Compound	Space group	Case	Theory	Remark	Result
Au/W(110) (single adatom, 3% biaxial compression)	-	-	r2SCAN+rVV10	-	d_TS(ad–W), shortest, lowest-barrier hop 2.62 Å; h_TS of the easiest hop (zero at the clean surface's outermost atom) 2.27 Å; q_Bader(TS), lowest-barrier hop -0.46 e; magnitude of the Hirshfeld atomic spin population N↑ − N↓ of the adatom at the easiest hop's saddle point 0.00 μB
Hf(NEtMe)4 adsorbed on hydroxylated rutile SnO2(110), with 4.7 terminal OH and 4.7 bridging OH per nm²	-	molecular adsorbate, areal density 0.58 nm⁻²	r2SCAN+rVV10	the gap nearly closes, so it's sensitive to the cell and method; at best metastable, as a reacted form is lower in r2SCAN+rVV10	nonlocal dispersion contribution to the adsorption energy -0.99 eV
beta-Si3N4 (0001) surface bearing 6.0 NH2 and 6.0 NH per nm²	-	etch step (*N)2(*NH)SiF + HCl(g) → (*N)(*NH)SiClF + *NH (HCl breaking the Si-N back bond (to *N)), 1.50 nm² supercell	HSE06-D3(BJ)//r2SCAN+rVV10	not checked against measurements	ΔE from the separated reactants to the product 1.25 eV; reaction energy relative to the separated reactants, at the most favorable site found 0.54 eV
aqueous F⁻ attack on cluster-modeled low-k organosilicate (Si(CH3)2(OH)-OSi(OH)3) with Si-O bond rupture	-	with 3 extra explicit water molecules and 1 M etchant, via an associative route	LC-ωPBE-D3(BJ)/SMD//B3LYP-D4	this method missed its lab check	ΔG of the reactant complex vs. separated reactants (25 °C) 9.4 kJ mol⁻¹; ΔG of the adduct intermediate with respect to the separate reactants at 25 °C 63.4 kJ mol⁻¹; G(TS2) − G(separated reactants) for the Si–O bond-breaking step at 25 °C 83.4 kJ mol⁻¹; G(product complex) − G(separated reactants) at 25 °C 41.7 kJ mol⁻¹
NH/TiN(111) (1 ML, bulk-continuation N sites)	-	C atom (in C6H18N3Ti; bonded to 3 H and C; one of 2 alike) of the adsorbed product of the step N-Ti(NEtMe)3* + NH3 → N-Ti(NH2)(NEtMe)2* + HNEtMe (earlier: Ti(NEtMe)4 binds at N-H and loses NEtMe as HNEtMe), surface coverage 1.08 nm⁻²	RPBE ΔSCF on r2SCAN+rVV10 geometries	its lab check passed, but had no case like this; an idealized termination; the product may have lower forms; the hole is probably overscreened in this small cell; a charge-transfer final state, so the main line may lie higher	E_B(C 1s) (E_F = 0, calibrated to one experimental line) 285.75 eV
C substituting for O close to the interface between amorphous Al2O3 and bixbyite In2O3(001)	-	6.2 Å deep in bixbyite-phase In2O3, relative to interface 1	HSE06	one site in one model; includes a wider rearrangement of the stack; an unsure charge correction; its depth differs with its charge; this method missed its lab check	thermodynamic charge transition level ε(+6/+2) above the valence-band maximum of bixbyite In2O3 2.41 eV
a free-standing (111) film of 10 cation layers cut from polar orthorhombic (Pca21) Hf0.5Zr0.5O2	-	polar axis c, Hf and Zr in alternate planes, bare	one-shot HSE06 on r2SCAN+rVV10 orbitals and geometries	not checked against measurements	parent bulk phase energy with the monoclinic (P21/c) bulk set to zero 66.1 meV per cation
Y+W co-substituted HfO2 with the tetragonal P42/nmc structure (cation-site fractions: 6.25% Y, 3.12% W)	-	fully relaxed, single Hf29Y2WO64 SQS	HSE06	not checked against measurements; the tetragonal cell is distorted, and is tetragonal only on average	calculated band gap (counting any defect levels) 4.50 eV
reactant-side complex (gas-phase ligand exchange, YCl3 + SiH(CH3)3 → YHCl2 + SiCl(CH3)3)	-	singlet spin state	r2SCAN-D4//ωB97X-D3(BJ)	not checked against measurements	enthalpy at 298 K with respect to the infinitely separated reactants -65.9 kJ mol⁻¹
amorphous indium-gallium oxide (1:1 In:Ga)	-	O atom (bonded to 1 In and 2 Ga; 2.77 Å from the defect) at an O vacancy holding one H (charge -1; as H on metal; the missing O was bonded to 2 In and 2 Ga; nearest metals Ga at 2.3 Å, In at 2.3 Å, Ga at 2.5 Å, In at 2.7 Å and Ga at 2.8 Å)	LAK on r2SCAN geometries	such values missed their lab check; a learned potential made the glass; it may ionize in a larger cell; metals trap two of the electrons, and in HSE06 such forms are almost never as stable as charge +1	C_Q (e²qQ/h) of ¹⁷O 4.71 MHz
gaseous Bi(NMe2)2	-	name: bis(dimethylamido)bismuth	G0W0@ωB97X-D3(BJ)//ωB97X-D3(BJ)	not checked against measurements	binding energy of occupied level 7, counted from the highest, with levels of like energy grouped 10.6 eV; binding energy of occupied level 8, counted from the highest, with levels of like energy grouped 11.0 eV; binding energy of occupied level 9, counted from the highest, with levels of like energy grouped 12.8 eV; binding energy of occupied level 10, counted from the highest, with levels of like energy grouped 13.6 eV; binding energy of occupied level 11, counted from the highest, with levels of like energy grouped 14.5 eV; binding energy of occupied level 12, counted from the highest, with levels of like energy grouped 14.6 eV
interstitial oxygen near the interfaces of a HfO2/SiO2 bilayer dielectric on Si(110)	-	0.9 Å into the amorphous SiO2 from interface 3, the second interface of SiO2 with HfO2, bonded to 1 Hf + 1 O + 1 Si at charge 0, bonded to 1 Hf + 1 Si at charge -2	HSE06	one site in one model	net spin polarization N↑ − N↓ in charge state -2 0.00 μB; d(O–Si), shortest bond of the O atom, q = -2 1.784 Å; IAO charge on the oxygen atom (q = -2) -0.79 e
aqueous reaction of the HF2⁻ ion with B(OH)2-OSi(OH)3 (a model cluster for borosilicate glass) that breaks the B–O bond	-	with 6 extra explicit water molecules and 1 M etchant, via an associative route	ωB97M-V/C-PCM//B3LYP-D4	this method missed its lab check; the change with temperature is unreliable	log10 of the per-bond transition state theory rate in s⁻¹ at 80 °C in 1 M etchant 5.7
aqueous cleavage of the Si-O bond of Si(CH3)2-O in the ring Si(CH3)2O(SiH2O) (a cluster model of a low-k organosilicate) by OH⁻	-	with 3 extra water molecules treated explicitly, 1 mol L⁻¹ etchant, direct pathway involving no adduct	ωB97M-V/C-PCM//B3LYP-D4	this method missed its lab check	free energy of activation ΔG_act (25 °C, max. rise from reactants or any prior minimum) 39.4 kJ mol⁻¹; log10 of the per-bond transition state theory rate in s⁻¹ at 25 °C in 1 M etchant 5.9
monoclinic (P21/c) HfO2 with La on 6.25% of the cation sites and compensating vacancies on 1.56% of the O sites	-	clamped to the polar phase's (001) plane at 0% biaxial strain, in its own lowest orientation, one quasi-random Hf30La2O63 cell	PBEsol	not checked against measurements	total energy relative to the ferroelectric orthorhombic (Pca2_1) film -27.3 meV per formula unit
(101)-oriented alpha-cristobalite SiO2 with 4.9 Q3 Si-OH surface sites per nm²	-	band of the antisymmetric Hf-Cl stretch of Cl bonded to Hf (one mode per cell) at the reacting site before the step O-HfCl3* + H2Se → O-HfCl2(SeH)* + HCl (earlier: HfCl4 binds at O-H and loses Cl as HCl), 1.6 nm² surface cell	r2SCAN+rVV10	not checked against measurements; less sure, as it couples to atoms that were held	IR intensity per cell with the field normal to the surface 5.5 km/mol
m-HfO2	-	pair made of Ta incorporated on the Hf sublattice and Ca incorporated on the Hf sublattice, charge -2, spin 1/2, about C1 symmetry, nucleus: Hf with 7 O at 2.06 to 2.25 Å, 3.43 Å from the atom with the most spin	DD-PBE0 on HSE06 geometries	-	∫(ρ↑ − ρ↓) dV over the atom's Voronoi cell 0.011 electrons
reaction Rh(EtCp)(chd)* + H* → Rh(chd)* + EtCpH* on Rh(111) precovered with 10.2 H per nm²	-	1.57 nm² cell, EtCpH: 1-ethylcyclopentadiene, chd: 1,3-cyclohexadiene	r2SCAN+rVV10//rev-vdW-DF2	the same calculation in rev-vdW-DF2 missed its lab check on clean surfaces' barriers; the path may rise further; only an estimate, as no saddle converged; the slab's lower magnetic state isn't used	reaction barrier referenced to the separately adsorbed reactants 0.95 eV
Ge4SeS3	P-1	Pb on Ge's site, an ordered alloy, on the 2i site with 3 S neighbours at a mean 2.44 Å, with the pure elements as reservoirs	HSE06	not checked against measurements	E_form (E_F at midgap) -0.55 eV; ground-state defect charge for E_F − E_V = E_g/2 0.00 e; charge-state 0 formation energy (E_F at the VB maximum) -0.55 eV
transition state of the gas-phase ligand exchange Ta(N(CH3)2)5 + Si2H6 → TaH(N(CH3)2)4 + CH3N(CH3)SiH2SiH3	-	on the singlet potential energy surface	ωB97X-D3(BJ)	-	Ta-N distance (breaking bond) 2.31 Å; bond order (Mayer) of the Ta–N bond undergoing cleavage 0.39; Si-H distance (breaking bond) 1.60 Å; bond order (Mayer) of the Si–H bond undergoing cleavage 0.51; Ta···H separation in the nascent bond 1.96 Å; Mayer bond order of the developing tantalum–hydrogen bond 0.37
Si adatom defect in free-standing monolayer WSi2N4	-	-	dielectric-dependent range-separated hybrid r2SCAN	such values missed their lab check	transition level ε(+1/0) measured from the VBM 0.69 eV; donor ionization energy (+1/0) 2.57 eV; (+1/0) charge transition level relative to the vacuum level -5.10 eV; acceptor ionization energy (0/−1) 2.50 eV; transition level ε(0/−1) measured down from the CBM 0.76 eV; (0/-1) charge transition level relative to the vacuum level -3.29 eV
reaction Ir(CH2CHCHCH2)(Cp)* → Ir(cyclo[CCHCHCHCH])(CH2CHCHCH2)* + H* on Ir(211) precovered with 7.7 NH per nm²	-	supercell area of 1.82 nm²	RPBE//rev-vdW-DF2	-	E_TS(covered) − E_TS(clean), both relative to the gas phase 3.64 eV
clean RuO2(110) surface with an adsorbed Bi_5 cluster	-	adsorbed without reacting with the surface	PBEsol	the same calculation in r2SCAN+rVV10 missed its lab check; the slab's magnetism may be an artefact	flat-lying to heaped or upright conversion energy 0.47 eV
bare Cu2O(111)	-	reaction AlMe3 → AlMe2* + Me* (dissociative adsorption), cell area 1.24 nm²	r2SCAN+rVV10	the reference surface relaxed to a lower form; charges from the smooth valence density	summed Bader charge of the atoms from the gas phase in the adsorbed-product state 0.87 e